| Compound | Symmetry | Case | Method | Remark | Density of states within about 0.4 eV of the Fermi level [states/eV per atom] |
|---|---|---|---|---|---|
| Zr4Co7Ge6 | Im-3m | - | DFT (PBE) | - | 0.533 |
| InGaNAs | R3m, No. 160 | - | RPBE | doubtful | 0.084 |
| romarchite (SnO) | - | - | r2SCAN+rVV10 | - | 0.034 |
| InAlCTe | R3m | neutral In vacancy, 28-atom cell | DFT (PBEsol) | - | 0.245 |
| Na4Pd3AuPb4 | C222, No. 21 | - | DFT (PBE) | - | 0.357 |
| HfMoCN | P3m1, No. 156 | tin incorporated on the molybdenum sublattice (Sn_Mo), with 25% tin | DFT (PBE) | - | 0.405 |
| NbS2 | P6_3/mmc, No. 194 | neutral niobium vacancy (V_Nb), periodic cell with 24 atoms | rev-vdW-DF2 | - | 0.612 |
| CaCd3 | Pm-3m | neutral Cd interstitial, 32-atom cell | SCAN | - | 0.463 |
| Pt3CuAl4 | R3, No. 146 | - | PW91 | doubtful: the average over energy may be far from the value at the Fermi level itself, and can even change the other way | 0.217 |
| CSi5 | Amm2, No. 38 | - | r2SCAN meta-GGA | - | 0.075 |
| Ta5NbN6 | P-6 | - | DFT (PBEsol) | - | 0.109 |
| Ni4AgCuSn2 | R-3m, No. 166 | +1.6% biaxial strain in the (0001) plane ({111} of the parent cubic lattice) | PW91 | - | 0.610 |
| Ti3MoAl2N2 | P3m1 | B substituting for N (next to 6 Ti), 1 in 8 | DFT (PBE) | - | 0.503 |
| LaRu2Al2B | P4/mmm, No. 123 | cobalt incorporated on the ruthenium sublattice (Co_Ru), 1 out of 8 | DFT (PBE) | - | 0.442 |
| Ti2RuNiSi2 | R-3m, No. 166 | - | DFT-LDA | - | 0.610 |
| Ce | Fm-3m, No. 225 | neutral lattice vacancy (V_Ce), periodic cell with 27 atoms | DFT (PBEsol) | - | 2.863 |